DFT results

low quartz (SiO2), point defect Fe(i), total magnetic moment 3 μB for q = +1 and 4 μB for q = 0, metastable configuration at q = +1 by HISS (remark: such values missed their lab check) -> vertical photoionisation energy for electron release from charge state 0 5.83 eV, vertical PL energy, valence band hole captured by the defect at q = 0 3.15 eV
baddeleyite-type HfO2, point defect Se(O), O site with Hf coordination number 3 and average bond distance 2.08 Å, supercell moment 0 μB for charge +6, 1 μB for charge +5, metastable atomic arrangement for charge +5 by r²SCAN (remark: it has rearranged away from the named sites; one charge is never the lowest (negative U); an unsure charge correction; the host also self-traps holes; such energies were too low in their lab check) -> optical ionization energy (vertical) for hole detrapping from charge +6 2.38 eV
beta-Ga2O3 (#12), point defect C(O), O site with Ga coordination number 3 and average bond distance 1.87 Å, supercell moment 0 μB for charge +2, 1 μB for charge +1, metastable atomic arrangement for charge +2 by r²SCAN (remark: one charge is never the lowest (negative U); a lower electronic state was found; the host also self-traps holes; such energies were too low in their lab check) -> optical ionization energy (vertical) for hole detrapping from charge +2 2.00 eV
ordered Hf0.5Zr0.5O2 (#7), point defect W(Hf), net magnetization 3 μB (q = -1), 2 μB (q = -2) by HSE06 (remark: one charge is never the lowest (negative U); such energies were too low in their lab check) -> vertical photoionisation energy for electron release from charge state -2 1.78 eV
4H-SiC, point defect Ta(Si), quasi-cubic Si site, spin moment 1 μB in charge state 0 and 2 μB in charge state -1 by HSE06 (remark: such energies were too low in their lab check) -> vertical photoionisation energy for electron release from charge state -1 0.38 eV, vertical PL energy, valence band hole captured by the defect at q = -1 2.76 eV
diamond cubic Si, point defect Va(Si), net magnetization 1 μB (q = -1), 0 μB (q = -2) by HSE06 (remark: the spin is unsure; such energies were too low in their lab check) -> vertical photoionisation energy for electron release from charge state -2 0.42 eV, vertical PL energy, valence band hole captured by the defect at q = -2 0.72 eV
InGaZnO4 (#10), (Va(O) + Li(Zn)) complex, ordered-cation cell, O site, neighbours 3 In + 1 Zn, d_avg = 2.12 Å, M = 0 μB (q = +1), M = 1 μB (q = 0), metastable at q = +1 by DD-r²SCAN (remark: one charge is never the lowest (negative U); such values missed their lab check) -> vertical photoionisation energy for electron release from charge state 0 1.73 eV, vertical PL energy, valence band hole captured by the defect at q = 0 2.35 eV
β-Si3N4 (P63/m), As on N's site, on the N site with 3 Si neighbours at a mean 1.74 Å, net spin 0 μB at charge -2 and 1 μB at charge -3 by DD-r²SCAN (remark: it has rearranged away from the named sites; one charge is never the lowest (negative U); such values missed their lab check) -> vertical photoionisation energy for electron release from charge state -3 2.24 eV, vertical PL energy, valence band hole captured by the defect at q = -3 4.71 eV
zircon-type HfSiO4, point defect P(Si), net magnetization 1 μB (q = 0), 0 μB (q = -1) by r²SCAN (remark: one charge is never the lowest (negative U); it has rearranged away from the named sites; such energies were too low in their lab check) -> vertical photoionisation energy for electron release from charge state -1 4.85 eV, vertical PL energy, valence band hole captured by the defect at q = -1 1.14 eV
baddeleyite (ZrO2), point defect S(O), O site surrounded by 3 Zr atoms averaging 2.09 Å away, m_tot(q = +4) = 0 μB, m_tot(q = +3) = 1 μB by r²SCAN (remark: it has rearranged away from the named sites; one charge is never the lowest (negative U); the host also self-traps holes; such energies were too low in their lab check) -> optical ionization energy (vertical) for hole detrapping from charge +4 3.08 eV
alpha-Al2O3 (#167), point defect Cr(Al), net magnetization 4 μB (q = -1), 5 μB (q = -2) by DD-r²SCAN (remark: such values missed their lab check) -> vertical photoionisation energy for electron release from charge state -2 3.04 eV, vertical PL energy, valence band hole captured by the defect at q = -2 7.11 eV
wurtzite ZnO, (H(i) + Va(O)) complex, total magnetic moment 0 μB for q = +3 and 1 μB for q = +2, metastable configuration at q = +2 by HSE06 (remark: one charge is never the lowest (negative U); the pair isn't bound at some charges; such energies were too low in their lab check) -> vertical photoionisation energy for electron release from charge state +2 1.93 eV, vertical PL energy, valence band hole captured by the defect at q = +2 0.62 eV
bixbyite In2O3 (#206), point defect O(i), net magnetization 1 μB (q = +1), 0 μB (q = 0) by HSE06 (remark: the host also self-traps holes; such energies were too low in their lab check) -> optical ionization energy (vertical) for hole detrapping from charge +1 2.56 eV
2H-AlN, point defect Ge(Al), net magnetization 0 μB (q = +1), 1 μB (q = 0) by HSE06 (remark: one charge is never the lowest (negative U); such energies were too low in their lab check) -> vertical photoionisation energy for electron release from charge state 0 1.89 eV, vertical PL energy, valence band hole captured by the defect at q = 0 3.70 eV